First-principles data

When Au on Si's site next to interstitial F in diamond cubic Si [Fd-3m] (charge +1, spin 1/2, about Cs symmetry, nucleus: Si with 4 Si at 2.34 to 2.37 Å, 5.6 Å from the atom with the most spin) is calculated with DFT-HSE06 (remark: the isotropic part lacks core polarization), the isotropic hyperfine constant a(²⁹Si) is -22.4 MHz and the silicon-29 dipolar hyperfine coupling constant (A∥ − A_iso)/2 is -0.71 MHz.
When the F–vacancy complex (F_C–V_C) in 4H-silicon carbide (4H polytype, charge 0, spin 1/2, on the quasi-cubic site of C and the quasi-cubic site of C, about C1 symmetry, nucleus: Si with 4 C at 1.85 to 1.90 Å, 2.9 Å from the atom with the most spin) is calculated with DD-PBE0 on HSE06 geometries (remark: the isotropic part lacks core polarization), the isotropic hyperfine constant a(²⁹Si) is -27.2 MHz and the silicon-29 dipolar hyperfine coupling constant (A∥ − A_iso)/2 is -1.89 MHz.
We ran DFT-HSE06 on Mg on Si's site next to O on N's site in beta-Si3N4 [P63/m] (charge 0, spin 1/2, on the N site with 3 Si at a mean 1.74 Å, about C1 symmetry, nucleus: Si with 4 N at 1.72 to 1.74 Å, 1.74 Å from the atom with the most spin, the higher in isotropic coupling's size of 2 such) (remark: the isotropic part lacks core polarization) and found that its isotropic hyperfine constant a(²⁹Si) is 28.6 MHz and its silicon-29 dipolar hyperfine coupling constant (A∥ − A_iso)/2 is 0.25 MHz.